Computed values

[GW (G0W0 from r2SCAN)] BeCdSe4Zn2 (space group P-42m, no. 111): calculated band-gap energy = 2.7 eV
[HSE06+D3(BJ)] In4SSe3 (space group R3m, no. 160), -1% strain applied along the [11-20] axis (remark: without LO-TO splitting): maximum zone-center phonon frequency (no LO-TO splitting) = 280 cm^-1
[LDA] GaSbSi (space group P-3m1, no. 164): Θ_D (elastic) = 317.6 K
[HSE06] B2HfW (space group Amm2, no. 38): N(E) within ~0.2 eV of E_F = 0.128 states/eV per atom
[PBEsol] Ti4Ni4In2BiSb (space group I-4): speed of sound (longitudinal, polycrystalline) = 5.262 km/s, polycrystalline transverse sound velocity = 2.895 km/s, Θ_D (elastic) = 372.6 K
[r²SCAN] AlMo4 (space group I4/m, no. 87): atomic volume = 15 Å3/atom
[PET-OMat-S (machine-learned potential)] LaNi4Zn2 (space group I4/mmm, no. 139): atomic volume = 14 Å3/atom
[r²SCAN] Cd2Hg2STe3 (space group Pmm2, no. 25): E_form = -0.4 eV per atom
[r2SCAN+D3(BJ)] NaCl-type SeSr: calculated direct gap E_g,dir = 3.237 eV; vs experiment: smallest direct gap 4.47 eV (NaCl type, single crystal, 2 K, direct gap at X point)
[rVV10] CdS (space group P3221): density = 5.310 g/cm^3, nearest-neighbor distance averaged over all atoms = 2.561 angstrom, lattice constant a = 4.028 angstrom, c = 9.646 angstrom, average of the 2 shortest interatomic distances from the Cd site = 2.561 angstrom; vs experiment: CdS (hexagonal, P63mc): density 4.82 g/cm³ (298 K)
[BLYP] AgIn2Ga3S4Se4 (space group P2): E_form = -0.6 eV per atom
[AM05] L21 AlCo2V: total magnetic moment per atom = 0.5 Bohr magnetons per atom; vs experiment: saturation moment per atom 0.412 μB (L2_1/B2, partial B2 disorder)
[SCAN] LaTi2Zn4 (space group I4/mmm, no. 139): calculated band-gap energy = 0.0 eV
[PET-OMAD-S (machine-learned potential)] Mo4V (space group R-3m, no. 166): atomic volume = 15 Å3/atom
[r2SCAN-L] KO6ScTi2 (space group Imm2, no. 44), in the KScHf2O6 lattice: calculated direct gap E_g,dir = 2.174 eV
[MACE-MPA-0 (machine-learned potential)] Cs3RbTlBr5 (space group P1): B_0 = 10 GPa
[MACE-MPA-0 (machine-learned potential)] LaZnSbN (space group R3m): atomic volume = 23 Å3/atom
[r²SCAN] Cd2OS (space group P3m1): atomic volume = 20 Å3/atom
[vdW-DF3-opt1] Au4Ba2LiMgZn4 (space group C2/m, no. 12): N(E) within ~0.4 eV of E_F = 0.456 states/eV per atom
[HSE06] Cs2HfCl4Br2 (space group I4/mmm): calculated band-gap energy = 5.0 eV
[PBEsol] Ba2Ga (space group I4/mmm, no. 139): calculated band-gap energy = 0.0 eV
[LDA] SiTi (space group Cmcm, no. 63): atomic volume = 14 Å3/atom
[SevenNet-0 (machine-learned potential)] MoZn3 (space group P4/mmm, no. 123): lowest Γ-point phonon frequency excluding acoustic modes (imaginary reported as negative) = 43.16 cm^-1
[r2SCANh] BiNa2O4Y (space group P2/m, no. 10): calculated band-gap energy = 3.2 eV